At the r2SCAN+D3(BJ) level, fcc argon (remark: doubtful) shows a hole mass (harmonic mean over directions) of 2.753 m_e.